First-principles data

Calculations on cubic N$_2$Sn (space group Pa$\bar{3}$) with DFT (PBEsol) yield an average volume per atom of 11.0 Å³/atom.
Calculations on cubic aluminum tantalate (space group F$\bar{4}$3m) (on the lattice of AlVO4) with hybrid DFT (HSE06) yield a calculated bandgap energy of 6.58 eV.
Calculations on LaScCo4Ni2C2 (space group I4/mmm) with PET-OMat-S (machine-learned potential) yield an enthalpy of formation of -0.14 eV/atom.
With vdW-DF3-opt1, we obtain for Ge3S3SeTe2 (space group P31m) a calculated bandgap energy of 0.00 eV.
Calculations on SrCaBr2 (space group R-3m) (-1.5% uniaxial strain along [1-100]) with hybrid DFT (HSE06) yield an average volume per atom of 43.8 Å³/atom.
With r²SCAN+SOC, we obtain for Ti3InB (space group Pm-3m) an enthalpy of formation of -0.47 eV/atom.
With DFT (PBEsol), we obtain for tetragonal As$_4$GeMg$_2$Sn (space group I$\bar{4}$) (remark: doubtful) a static ε$_r$ of 14.8.
With r²SCAN+SOC, we obtain for BaLaAuS3 (space group Cmcm) a calculated E$_g$ (direct) of 2.087 eV.
With DFT-LDA, we obtain for half-Heusler AsCoTi a m$_e$* of 0.98 m_0.
With DFT (r2SCAN), we obtain for monoclinic Ca$_2$CoLa$_4$Ni$_3$ (space group Cm) a density of states within about 0.4 eV of the Fermi energy of 0.861 states/eV per atom, a largest normal-mode wavenumber at the simulation cell's Brillouin-zone center of 169.9 1/cm and an enthalpy of mixing ΔH$_{mix}$ from the Cmmm end members CaLa$_2$Ni$_2$ and CaLa$_2$Co$_2$ of 4.057 meV per atom.
With DFT (PBEsol), we obtain for hexagonal AlMoTi (space group P6$_3$/mmc) (remark: without LO-TO splitting) a maximum zone-center phonon frequency (no LO-TO splitting) of 390 1/cm.
Calculations on tetragonal tantalum nitride (space group I4$_1$md) with PBEsol on HSE06 bands + SOC yield a direction-averaged μ$_e$ at 300 K of 587.5 cm²/Vs, a mobility of electrons within the basal plane at T = 300 K of 593.6 cm²/Vs, a c-axis component of the electron mobility tensor at 300 K of 575.2 cm²/Vs, a μ$_n$ (∥ strain plane, avg., 300 K) of 593.6 cm²/Vs, an electron mobility μ$_e$ normal to the strain plane at 300 K of 575.2 cm²/Vs and an orientation-averaged mobility of holes at 300 K of 4962 cm²/Vs.